Simulation summary

r2SCAN+rVV10 gives FrHI4 (space group P-1, triclinic) a mean Bader basin volume (Fr) of 45.3 Å³, a mean Bader basin volume (H) of 6.3 Å³ and a mean Bader basin volume (I) of 48.5 Å³.
r2SCAN meta-GGA predicts that PbLaO2Cl (space group P21/m, monoclinic) has a mean Bader basin volume (Pb) of 28.7 Å³, a mean Bader basin volume (La) of 20.1 Å³, a mean Bader basin volume (O) of 15.1 Å³ and a mean Bader basin volume (Cl) of 33.2 Å³.
r2SCAN+rVV10 gives Ag3TaS4 (space group P-43m, cubic) a mean Bader basin volume (Ag) of 22.9 Å³, a mean Bader basin volume (Ta) of 13.7 Å³ and a mean Bader basin volume (S) of 30.7 Å³.
r2SCAN meta-GGA predicts that Ca2Ir2Cu (space group Immm, orthorhombic) has a mean Bader basin volume (Ca) of 13.7 Å³, a mean Bader basin volume (Ir) of 27.5 Å³ and a mean Bader basin volume (Cu) of 18.0 Å³.
r2SCAN meta-GGA predicts that Ba2GeO4 (space group P21/m, monoclinic) has a mean Bader basin volume (Ba) of 24.6 Å³, a mean Bader basin volume (Ge) of 7.9 Å³ and a mean Bader basin volume (O) of 17.3 Å³.
r2SCAN+rVV10 gives RbNaB2Br8 (space group R-3, rhombohedral) a mean Bader basin volume (Rb) of 28.2 Å³, a mean Bader basin volume (Na) of 10.0 Å³, a mean Bader basin volume (B) of 4.5 Å³ and a mean Bader basin volume (Br) of 36.2 Å³.
r2SCAN+rVV10 predicts that Ag4Hg3Sn2Se9 (space group P1, triclinic) has a mean Bader basin volume (Ag) of 22.6 Å³, a mean Bader basin volume (Hg) of 26.0 Å³, a mean Bader basin volume (Sn) of 21.6 Å³ and a mean Bader basin volume (Se) of 30.3 Å³.
r2SCAN meta-GGA predicts that SrAg2Zn3 (space group P6/mmm, hexagonal) has a mean Bader basin volume (Sr) of 19.1 Å³, a mean Bader basin volume (Ag) of 21.2 Å³ and a mean Bader basin volume (Zn) of 18.6 Å³.
r2SCAN meta-GGA gives V4GaC2S (space group P-6m2) a mean Bader basin volume (V) of 8.8 Å³, a mean Bader basin volume (Ga) of 18.7 Å³, a mean Bader basin volume (C) of 10.9 Å³ and a mean Bader basin volume (S) of 16.1 Å³.
r2SCAN+rVV10 predicts that K3Sc3US8 (space group R-3m, rhombohedral) has a mean Bader basin volume (K) of 21.0 Å³, a mean Bader basin volume (Sc) of 10.3 Å³, a mean Bader basin volume (U) of 19.1 Å³ and a mean Bader basin volume (S) of 31.8 Å³.
r2SCAN meta-GGA gives Ni2CuZn3 (space group P4/mmm, tetragonal) a mean Bader basin volume (Ni) of 12.0 Å³, a mean Bader basin volume (Cu) of 12.6 Å³ and a mean Bader basin volume (Zn) of 11.5 Å³.
r2SCAN meta-GGA gives kieserite-type MgSeO4·H2O a mean Bader basin volume (Mg) of 4.7 Å³, a mean Bader basin volume (H) of 1.7 Å³, a mean Bader basin volume (Se) of 7.9 Å³ and a mean Bader basin volume (O) of 16.1 Å³.